{"formula": "a-Ga2O3", "case": "Ga atom (neighbours O at 1.85, 1.85, 1.87 and 1.88 Å; nearest metal Ga at 2.85 Å; 2.23 Å from the defect) at an O vacancy (charge +2; the missing O was bonded to 3 Ga; nearest metals Ga at 2.2 Å, Ga at 2.5 Å, Ga at 2.5 Å, Ga at 3.0 Å and Ga at 3.6 Å)", "xc": "DFT-r2SCAN", "remark": "such values missed their lab check; a learned potential made the glass", "quadrupole coupling C_Q of ⁷¹Ga [MHz]": 17.7, "field-gradient asymmetry η": 0.77}